Calculated properties

According to DFT-LDA, Zn2STe (space group R3m) has an electron effective mass of 0.11 m_0.

At the GGA-PBE level, antifluorite Rb2S shows an electron effective mass of 0.34 m_0.

At the PBE+D2 level, w-BN ((11-20) plane strained biaxially by +1.6%) shows an electron effective mass of 0.43 m_0.

At the DFT-LDA level, defect chalcopyrite HgGa2Se4 (space group I-4) shows an electron effective mass of 0.10 m_0.

According to GLLB-SC, AlSb (uniaxial strain ε = +0.75% along [111]) has an electron effective mass of 0.35 m_0. In experiments on unstrained AlSb (zincblende, F-43m), the electron mass is 0.4 m_e.

At the DFT-LDA level, T2-MgAl2C2 shows an electron effective mass of 0.36 m_0.

According to r²SCAN, RbLi3I4 (space group Pm-3m) has an electron effective mass of 0.34 m_0.

At the GGA-PBEsol level, γ-CuI (space group F-43m) shows an electron effective mass of 0.14 m_0. In experiments on CuI (F-43m), the electron mass is 0.3 m_e (γ, zincblende).

According to r²SCAN, Na3As-type Li3P ((11-20) plane strained biaxially by +0.5%) has an electron effective mass of 0.31 m_0.

At the GGA-PBEsol level, Na7LiSe4 (space group P-43m) shows an electron effective mass of 0.23 m_0.

At the r2SCAN+D3(BJ) level, Li3AgBr4 (space group Pm-3m) shows an electron effective mass of 0.28 m_0.

According to r2SCAN+rVV10, 2H-SnS2 ((0001) plane strained biaxially by -0.75%) has an electron effective mass of 0.42 m_0.

At the GGA-PBEsol level, Sr2ZnN2 (space group I4/mmm) (+0.75% biaxial strain in the (001) plane) shows an electron effective mass of 0.32 m_0.

According to GGA-PBE, NaCl-type SrTe (pressurized to 2 GPa) has an electron effective mass of 0.34 m_0.

At the TPSS level, Ca2ZnN2 (space group I4/mmm) shows an electron effective mass of 1.19 m_0.

According to GGA-PBEsol, CaBe2P2 (space group P-3m1) (remark: doubtful) has an electron effective mass of 0.42 m_0.

According to r²SCAN, GaP (pressurized to 0.5 GPa) has an electron effective mass of 0.30 m_0. Experiment gives GaP (F-43m) at ambient pressure an electron mass of 0.35 m_e (298 K).

At the GLLB-SC level, LiInO2 (space group I41/amd) shows an electron effective mass of 0.35 m_0.

At the PBE+D3(BJ) level, BaCO3 (space group R3m) (uniaxial strain ε = +3% along [0001]) shows an electron effective mass of 0.88 m_0.

At the MS2 level, AlAs ((111) plane strained biaxially by +1%) shows an electron effective mass of 0.33 m_0. Experiment gives unstrained AlAs (zincblende, F-43m) an electron mass of 0.35 m_e (300 K).

According to GGA-PBE, CaCl2-type CaBr2 (space group Pnnm) has an electron effective mass of 0.84 m_0.

According to GGA-PBE, MgHgS2 (space group P-4m2) has an electron effective mass of 0.15 m_0.

At the vdW-DF-C09 level, HfPtSi (space group F-43m) ((001) plane strained biaxially by +1.2%) (remark: doubtful) shows an electron effective mass of 1.10 m_0.

According to r²SCAN, zinc blende SiC has an electron effective mass of 0.29 m_0. Measurements on it find an electron mass of 0.32 m_e (3C, conductivity).